antipolar orthorhombic (Pbca) ZrO2 with C on 6.25% of the cation sites, stress-free, one quasi-random Zr30C2O64 cell by r²SCAN+rVV10 => average effective coordination number of C 3.0, average bond length l$_{av}$ of C 1.289 Å, average effective coordination number of Zr 6.7, average bond length l$_{av}$ of Zr 2.144 Å, average effective coordination number of O 3.1, average bond length l$_{av}$ of O 2.058 Å
C-doped polar orthorhombic Hf$_{0.5}$Zr$_{0.5}$O$_2$ (Pca2₁) with C on 12.5% of cation sites, zero pressure, one Hf$_{14}$Zr$_{14}$C$_4$O$_{64}$ SQS by r²SCAN+rVV10 => average effective coordination number of C 3.0, average bond length l$_{av}$ of C 1.286 Å, average effective coordination number of Hf 6.3, average bond length l$_{av}$ of Hf 2.117 Å, average effective coordination number of Zr 6.2, average bond length l$_{av}$ of Zr 2.128 Å
planar-constrained layered hexagonal phase of AlN with 4.17% of the cations replaced by Hf and 4.17% of the anions by C, zero pressure, one Al$_{46}$Hf$_2$C$_2$N$_{46}$ SQS by r²SCAN+rVV10 => average effective coordination number of C 4.8, average bond length l$_{av}$ of C 1.982 Å